First-principles data

Compound; Case; Method; Remark; dE_f/dε for biaxial strain in the (110) plane, tension positive [meV/%]; Strain derivative of the defect formation energy under uniaxial tension along [100] [meV/%]
Nb; substitutional iridium; GGA-PBEsol; "this method makes the host too soft in shear; this method missed its lab check"; 29; 18